1. tetragonal Ni<sub>2</sub>CoMn in No. 139, (100) slab, 6.9 Å thick film: LDA net magnetic moment 1.34 μB/atom
2. trigonal ordered In<sub>0.125</sub>Ga<sub>0.5</sub>Al<sub>0.375</sub>N in No. 156, neutral antisite In on the Ga sublattice (In<sub>Ga</sub>) (site 1 of 4), 48-atom supercell, elemental reference states: PBEsol formation energy 1.56 eV
3. Ba2SiO2S2 in P21/m, (010) surface, 9.1 Å film: HSE06 surface energy 0.46 J/m2
4. CoCrP2 in P21/m, (001) surface, 5.8 Å film: r2SCAN+SOC density of states within about 0.2 eV of the Fermi level 0.437 states/eV per atom, largest spin moment on one atom 2.759 μB, largest orbital moment on one atom, in size 0.025 μB
5. cubic CuIrSc<sub>2</sub> in No. 225, neutral vacant Cu site (Va<sub>Cu</sub>), calculated in a cell of 32 atoms: HSE06 density of states within about 0.4 eV of the Fermi level 0.479 states/eV per atom
6. tetragonal VTi<sub>4</sub>N<sub>4</sub> in No. 87, (001) slab, 6.3 Å thick film: r2SCAN net magnetic moment 0.13 μB/atom
7. hexagonal Rh<sub>6</sub>ScAs<sub>4</sub> in No. 187, neutral vacant Rh site (Va<sub>Rh</sub>) (11-fold site), calculated in a cell of 33 atoms: r2SCAN mean outward shift of the defect site's first shell of neighbours -0.038 Å, largest shift of a host atom 0.162 Å
8. orthorhombic ordered Mg<sub>0.5</sub>Cd<sub>0.5</sub>S in No. 33, (100) slab, 10.6 Å thick film: HSE06 electron affinity 3.53 eV